Computed values

EV93 predicts that Mg₃Cd₃Se₄Te₂ (space group P3m1) has a calculated Eg (direct) of 1.295 eV.